Simulation summary

α-cristobalite SiO2(101) with a single-silanol density of 4.9 nm⁻², band of the rock of CH3 bonded to Si (the highest in wavenumber of 3 such; 3 modes per cell) at the reacting site before the step O-SiMe3* + ZrCp(NMe2)3 → O-Zr(C5H5)(NMe2)2* + SiMe3(NMe2) (earlier: SiMe3(NMe2) binds at O-H and loses NMe2 as HNMe2), 1.6 nm² per periodic cell | rev-vdW-DF2 (remark: not checked against measurements) | infrared intensity (per cell, field normal to the surface) 35 km/mol